Calculated properties

1. TiS2, sheet: GGA-PBE ionisation energy 5.78 eV
2. ZnMg2Cl6 in C2/m, biaxially strained by -1% in the (001) plane: MACE-MPA-0+D3(BJ) (machine-learned potential) volume per atom 21.3 Å3/atom
3. Ga6N5P in Cm, +2% biaxial strain in the (001) plane: GFN1-xTB (tight binding) E_strain 5.464 meV/atom, average of the two in-plane principal stresses (tension taken as positive) 2.940 GPa
4. Bi5SbSeTe8, sheet, +1% biaxial strain in its plane: revPBE+D3(BJ) orientationally averaged effective hole mass (harmonic average) 0.682 mₑ
5. PtZr2S3Se3, two-dimensional structure: GGA-PBE EA 4.88 eV
6. AgBPb in P63/mmc: PBE+SOC average DOS within approximately ±0.2 eV of the Fermi level 0.223 states/eV per atom
7. CrVI6, two-dimensional structure: GGA-PBEsol net magnetization 0.62 Bohr magnetons per atom
8. B2NP in P3m1, uniaxial strain ∥ [1-100]: +1%: GGA-PBEsol (remark: without LO-TO splitting) maximum zone-center phonon frequency (no LO-TO splitting) 973 cm-1